PBE+D3(BJ) gives a 2D sheet of trigonal copper monoiodide (CuI) (P3m1) (1 monolayer) a cleaving energy of 0.3 J/m^2.
AM05 predicts that orthorhombic TaW (Cmmm) (remark: doubtful: it includes the strain energy of another functional's geometry) has a ΔH_f of -0.1 eV per atom.
TPSS gives Co (Fm-3m) a magnetic moment of 1.7 μB/atom. In experiments on it, the saturation moment per atom is 1.7 μB (fcc, bulk phase value).
PBEsol predicts that Ti substituting for Al in MgInAlO4 (R3m) (1 in 4) (remark: doubtful) has a net μ_spin per cell of 0.500 μB and a maximum local spin moment of 0.382 μB.
PBE gives V_Sb (q = 0) in trigonal ordered InAs₀.₅Sb₀.₅ (P3m1) (36-atom supercell at +1% (0001) epitaxial strain) an average outward relaxation of the first-neighbor shell around the defect of -0.242 angstrom and a maximum host-atom displacement Δr_max of 0.598 angstrom.
PBE+D3 predicts that CaMgS2 (R-3m) (remark: doubtful: it includes the strain energy of another functional's geometry) has a ΔH_f of -1.9 eV per atom.
PBE gives the (11-20) surface of InGaAsSb (P3m1) (4.4 Å film) a surface energy σ of 0.3 J/m^2.
PBE+D3(BJ) predicts that a 2D sheet of rhombohedral ordered InSe₀.₅S₀.₅ (R3m) (4 layers thick) has a cleaving energy of 0.3 J/m^2.
rev-vdW-DF2 gives the (100) surface of WMo3 (C2/m) (8.9 Å film) a calculated band gap E_g of 0.0 eV.
PBEsol predicts that orthorhombic Ga₂Al₃P₂As₃(100) (Imm2) (6.0 Å thick film) has a calculated band gap E_g of 0.3 eV.
LDA gives trigonal CaGaGeH(112̄0) (P3m1) (8.3 Å thick film) an E_vac − E_VBM of 4.2 eV.
mBJ predicts that orthorhombic BaCaGa₄O₈ (Imm2) has a calculated width of the largest electronic gap close to E_F of 5.285 eV and a calculated energy gap between occupied and unoccupied states of 5.285 eV.
PBEsol gives orthorhombic In₄GaP₂As₃ (Imm2) a ΔH_mix relative to Ga₅P₂As₃ (Imm2) and In₅P₂As₃ (Imm2) of 6.880 meV atom⁻¹.
GLLB-SC gives 2H-gallium monoarsenide(101̄0) (14.1 Å thick film) a calculated direct band gap of 1.275 eV. As measured, bulk GaAs (sphalerite, F-43m) has a band gap of 1.42 eV (298 K).
SevenNet-l3i5 (machine-learned potential) predicts that a 2D sheet of W₂SnMoS₆Se₂ has a mixing energy relative to isostructural WMoS₃Se and WSnS₃Se sheets of 31.74 meV atom⁻¹.
SevenNet-l3i5+D3(BJ) (machine-learned potential) predicts that tetragonal Ag₂InGaTe₄ (I4̄) has a ΔH_mix relative to AgInTe₂ (I4̄2d) and AgGaTe₂ (I4̄2d) of 1.265 meV atom⁻¹.